First-principles data

| Formula | Case | Theory | Remark | Segregation energy from interstitial solution in bulk aluminum to the energetically most favourable site (negative if bound) [eV] |
|---|---|---|---|---|
| H at the Σ3 symmetric tilt boundary with (112) boundary plane and [1-10] tilt axis in fcc Al | A = 0.78 nm² per solute | DFT-PBEsol | the same calculation in r2SCAN missed its lab check | -0.25 |